Computed values

r²SCAN with HSE06 band edges run on beta-Si3N4 in P6_3/m, Ag incorporated on the Si sublattice (remark: an unsure finite-size correction; such peaks were too low in GaN) finished: emission peak if radiative (hole capture at charge -3) = 2.72 eV
harmonic transition-state theory on optB88-vdW//rev-vdW-DF2 run on Langmuir–Hinshelwood reaction O* + H2O* → 2 OH* on Ni(111) (remark: the same calculation in rev-vdW-DF2 missed its lab check on barriers) finished: log10 of the backward rate constant in s⁻¹ (300 °C, per site at unit coverages) = 8.4
RPBE//rev-vdW-DF2 run on reaction Ru(CH3C(O)CHC(CH2)O)(acac)2* → Ru(acac)2* + CH3C(O)CHC(CH2)O* on Ru(0001) precovered with 15.7 Si per nm², 1.59 nm² cell, acac: acetylacetonate (remark: the search may have missed a lower arrangement of the layer) finished: activation barrier from the adsorbed reactant = 0.31 eV, reverse activation barrier from the separately adsorbed products = 3.45 eV
RPBE run on the Σ19 (331)[1-10] symmetric tilt grain boundary in fluorite CoSi2 (remark: not checked against measurements; may include another fault beside the boundary; a lower structure may exist) finished: work of separation = 2.23 J/m²
r²SCAN run on a-InGaZnO4 (cooling rate 3 K/ps), O atom (bonded to 2 In and 2 Ga; 3.16 Å from the defect) at an O vacancy holding one H (charge -1; as H on metal; the missing O was bonded to 1 In, 1 Ga and 2 Zn; nearest metals Zn at 1.6 Å, Zn at 1.9 Å, Ga at 2.2 Å, In at 2.6 Å and Ga at 3.0 Å) (remark: such values missed their lab check; a learned potential made the glass; metals trap two of the electrons, and in HSE06 such forms are almost never as stable as charge +1) finished: quadrupole coupling C_Q of ¹⁷O = -2.78 MHz, field-gradient asymmetry η = 0.87
r²SCAN + T-matrix and Boltzmann transport run on alpha-Ga2O3 in R-3c, As incorporated on the Ga sublattice, neutral defect, directionally averaged (remark: this method missed its lab check; may not be converged in the phonon mesh) finished: threshold defect concentration (lowering the lattice thermal conductivity at 300 K by 10%) = 6.2e+19 cm⁻³
HSE run on monoclinic HfO2 in P2_1/c, C-Si pair (C_O–Si_Hf), charge +1, spin 1/2, on the O site with 4 Hf at a mean 2.20 Å, about C1 symmetry, nucleus: Hf with 7 O at 2.01 to 2.37 Å, 3.37 Å from the atom with the most spin (remark: this charge is never the stable one; the isotropic part lacks core polarization) finished: principal ¹⁷⁷Hf hyperfine value (smallest in size) = 8.62 MHz, principal ¹⁷⁷Hf hyperfine value (middle in size) = 8.68 MHz, principal ¹⁷⁷Hf hyperfine value (largest in size) = 13.2 MHz
r²SCAN run on 4H-SiC in P6_3mc, H-H pair (H_i–H_i), lowest-energy structure taken separately for each charge (remark: the pair may not be bound; not checked against measurements) finished: relaxation volume (charge +2, Fermi level at the valence band top) = 6.5 Å³, relaxation volume (charge +2, Fermi level at the conduction band bottom) = 7.3 Å³, slope of the formation energy with tensile biaxial strain in the (001) plane (charge +2, Fermi level at the valence band top) = -242 meV/%, slope of the formation energy with tensile strain under uniaxial stress along [100] (charge +2, Fermi level at the valence band top, minimum over orientations) = -101 meV/%, slope of the formation energy with tensile strain under uniaxial stress along [100] (charge +2, Fermi level at the valence band top, maximum over orientations) = -94 meV/%
ωB97M-V/SMD//B3LYP-D4 run on aqueous-phase silicon–nitrogen bond hydrolysis assisted by H2SO4 in silicon nitride modeled as the Si(OH)3-N(SiH3)2 cluster, with 3 extra water molecules treated explicitly, 1 mol L⁻¹ preassembled etchant, via an associative pathway (remark: this method missed its lab check; ωB97M-V's Si-N barriers are far below those from measured etch rates) finished: gas-phase electronic part of the Gibbs energy barrier at 25 °C = -70.3 kJ/mol, continuum solvation part of the Gibbs energy barrier at 25 °C = 50.6 kJ/mol, zero-point part of the Gibbs energy barrier at 25 °C = 10.4 kJ/mol, thermal enthalpy part of the Gibbs energy barrier at 25 °C = -0.8 kJ/mol, entropic (-TΔS) part of the Gibbs energy barrier at 25 °C = 58.5 kJ/mol
PBE0-D3(BJ)//ωB97X-D3(BJ) run on unimolecular decomposition of GeF2(NH2)2(g) to GeF(NH2)2(g) and F(g) (remark: not checked against measurements) finished: bond dissociation energy at 0 K = 5.39 eV
PBEsol on r²SCAN geometries run on CdTe (cadmium telluride) in F-43m, antiphase domain boundary on (110), 2% biaxial in-plane compression, following lateral sliding out of the ideal configuration (remark: not checked against measurements) finished: fault energy = 929 mJ/m²
CCSD(T)//ωB97X-D3(BJ) run on unimolecular decomposition of COS(g) to CO(g) and S(g) (remark: not checked against measurements) finished: bond dissociation energy at 0 K = 3.06 eV
PBEsol on r²SCAN geometries run on TaN(001)/a-HfO2/TaN(001) MIM structure with 4.8 added oxygen atoms per nm², model's only Ta atom bonded to four N and two O in the electrode in a stack (remark: atoms' shifts narrowly missed their lab check; one small model of the interface; the stack has a lower, rebuilt form) finished: initial-state Ta 4f binding-energy shift (relative to the mean line inside the electrode) = 1.02 eV
rev-vdW-DF2//r²SCAN+rVV10 run on clean (11-20)-oriented AlN surface, reaction In (adatom) + Al (top layer) → In (top layer) + Al (adatom) (an adatom's exchange into the top layer), in-plane supercell area 1.07 nm² (remark: not checked against measurements) finished: reaction energy = 3.19 eV, reaction energy (to the product, at the best site found) = 2.77 eV
r²SCAN+rVV10 run on reconstructed fluorinated wurtzite ZnO(10-10) surface bearing F, after adsorption of 6.0 HF molecules per nm², 1.34 nm² slab cell (remark: a rebuilt layer, which a real surface needn't reach) finished: highest occupied level of the slab's upper half (relative to vacuum) = -7.29 eV, lowest unoccupied level of the slab's upper half (relative to vacuum) = -5.16 eV
optB88-vdW//r²SCAN+rVV10 run on clean (110) surface of molybdenum, reaction MoO2Cl2 → MoO2Cl* + Cl* at a full inhibitor layer of pyrrole (bound by pyrrole → C4H4N* + ½ H2; 4.6 per nm²), less one molecule per cell,, in-plane cell area 1.54 nm² (remark: not checked against measurements; from a constrained structure, not a true saddle; the inhibitors move aside, over an unknown barrier) finished: transition-state energy (relative to the separated reactants) = -2.03 eV, activation barrier (from the adsorbed state) = 1.98 eV